DFT results

crystal	symmetry	system	method	remark	surface formation energy [J m⁻²]
tantalum nitride	No. 194	(10-10) face, 10.2 Å slab	r²SCAN+SOC	doubtful: it includes the strain energy of another functional's geometry	2.39
MgPb	Pmma	(100) surface, 16.0 Å film	r²SCAN+rVV10	doubtful: it includes the strain energy of another functional's geometry	0.48
CoPtAgAl	F-43m	(110) surface, 6.4 Å film	DFT (PBEsol)	-	1.56
Ag3Pt	No. 221	(111) face, 9.3 Å slab	PET-OMat-S (machine-learned potential)	-	0.91
Hg5SSe2Te2	No. 160	(11-20) face, 4.4 Å slab	PET-OMAD-S+D3(BJ) (machine-learned potential)	-	0.33
WTaN2	No. 44	(100) face, 5.8 Å slab	DFT (PBE)	-	2.29
GaIn2P3	No. 119	(100) face, 6.1 Å slab	DFT (PBE)	-	0.66
Zn2BeS3	No. 156	(11-20) face, 7.3 Å slab	DFT (PBEsol)	-	0.50
ordered W0.5Mo0.5N	No. 58	(100) face, 4.9 Å slab	DFT (PBE)	-	1.63
Sc2AlN3	C2/m	(100) surface, 4.6 Å film	MACE-MPA-0 (machine-learned potential)	-	2.50
Cu3Au-type Zn3Ti	-	(111) face, 4.5 Å slab	optB86b-vdW	doubtful: it includes the strain energy of another functional's geometry	1.44
Fe2CaP2	No. 139	(101) face, 7.1 Å slab	DFT (PBE)	doubtful	1.70